Calculated properties

L12 MnPt3 | DFT-r2SCAN | density of states within about 0.2 eV of the Fermi energy: 0.643 states/eV per atom | spin polarisation in the vicinity of the Fermi level: 18.74 % | largest local magnetic moment (spin contribution): 4.031 μB [measured: ordered moment 3.64 μB (Cu3Au type, for Mn, ordered state)]
orthorhombic Ge2 Ni1 Ti1 (Pmn21) | DFT-PBE | density of states within about 0.2 eV of the Fermi energy: 0.418 states/eV per atom
tetragonal N4 Nb1 Ti3 (I4/mmm), (100)-oriented surface, 6.4 Å thick | optB88-vdW | density of states within about 0.2 eV of the Fermi energy: 0.450 states/eV per atom
Pd, (111)-oriented surface, 4.6 Å thick | DFT-r2SCAN | density of states within about 0.2 eV of the Fermi energy: 2.195 states/eV per atom
B1 Ni1, (001) surface slab, ca. 9 Å thick | DFT (LDA) | density of states within about 0.2 eV of the Fermi energy: 0.283 states/eV per atom
tetragonal Cu1 O1 (P42/mmc), (101)-oriented surface, 10.2 Å thick | RPBE | density of states within about 0.2 eV of the Fermi energy: 0.599 states/eV per atom
Nb | DFT-PBEsol | density of states within about 0.2 eV of the Fermi energy: 1.488 states/eV per atom | average band velocity magnitude at EF: 5.718 10⁵ m/s
LaCoSi (P4/nmm), (100) surface, 6.1 Å film | vdW-DF-C09 | density of states within about 0.2 eV of the Fermi energy: 0.930 states/eV per atom | largest local magnetic moment (spin contribution): 0.002 μB
orthorhombic As1 Mo1 P1 (Cmc21), (110)-oriented surface, 12.4 Å thick | DFT (LDA) | density of states within about 0.2 eV of the Fermi energy: 0.511 states/eV per atom
monoclinic Ge5 Pb1 (C2/m), (001)-oriented surface, 9.8 Å thick | DFT-PBE | density of states within about 0.2 eV of the Fermi energy: 0.340 states/eV per atom
tetragonal Fe2 Ni3 Pt1 (P4/mmm) | DFT-PBEsol | density of states within about 0.2 eV of the Fermi energy: 1.058 states/eV per atom | spin polarisation in the vicinity of the Fermi level: -53.48 % | G_VRH: 95.43 GPa | modulus of elasticity (Hill average): 250.9 GPa | C11: 403.6 GPa | C12: 102.2 GPa
hexagonal Fe3 Mn1 (P-6m2) | DFT-PBEsol | density of states within about 0.2 eV of the Fermi energy: 1.198 states/eV per atom | average band velocity magnitude at EF: 3.210 10⁵ m/s
N1 Nb1, (11-20) surface slab, approximately 7 Å thick, with Mo on the outermost Nb sites | optB86b-vdW | density of states within about 0.2 eV of the Fermi energy: 0.589 states/eV per atom
orthorhombic Al1 Si2 Y2 (Immm), (100)-oriented surface, 6.1 Å thick | DFT-r2SCAN | density of states within about 0.2 eV of the Fermi energy: 0.648 states/eV per atom
rock-salt SiC, (001)-oriented surface, 12.2 Å thick | PBE+D3 | density of states within about 0.2 eV of the Fermi energy: 0.241 states/eV per atom
B20 PtAl, (001)-oriented surface, 12.2 Å thick | DFT-PBEsol | density of states within about 0.2 eV of the Fermi energy: 0.244 states/eV per atom
tetragonal In2 Pd1 (I4/mmm), (010)-oriented surface, 9.1 Å thick | WC (remark: doubtful) | density of states within about 0.2 eV of the Fermi energy: 0.479 states/eV per atom
rhombohedral B1 Nb1 Si1 Zr1 (R3m) | DFT-PBE | density of states within about 0.2 eV of the Fermi energy: 0.376 states/eV per atom | average band velocity magnitude at EF: 3.854 10⁵ m/s
B20 MnSi (P213), (001)-oriented surface, 9.0 Å thick | DFT-PBEsol | density of states within about 0.2 eV of the Fermi energy: 0.569 states/eV per atom | spin polarisation in the vicinity of the Fermi level: -34.22 % | largest local magnetic moment (spin contribution): 2.840 μB
orthorhombic ordered Ta0.5Nb0.5N (Imm2), (100)-oriented surface, 8.9 Å thick | WC | density of states within about 0.2 eV of the Fermi energy: 0.496 states/eV per atom
orthorhombic La1 Ni1 Si1 Zn1 (Cmmm) | DFT-r2SCAN | density of states within about 0.2 eV of the Fermi energy: 0.724 states/eV per atom
tetragonal Co1 Hf1 Ni1 Si2 (I-4m2), (100)-oriented surface, 3.7 Å thick | DFT (LDA) | density of states within about 0.2 eV of the Fermi energy: 0.579 states/eV per atom
NbSnS4 (P2/m) | PBE+D3(BJ) | density of states within about 0.2 eV of the Fermi energy: 0.446 states/eV per atom
WC-type MoC | DFT-PBEsol | density of states within about 0.2 eV of the Fermi energy: 0.210 states/eV per atom | average band velocity magnitude at EF: 5.706 10⁵ m/s